[r2SCAN meta-GGA] Si2Ti [Cmcm], dissolved Mo, rich limits from the elemental reference phases or the onset of spontaneous vacancy formation, neglecting secondary compound phases (remark: not checked against measurements): equilibrium activation energy of diffusion as an interstitial, from its most stable site (Ti-rich) = 5.25 eV, equilibrium activation energy of diffusion as an interstitial, from its most stable site (Si-rich) = 6.17 eV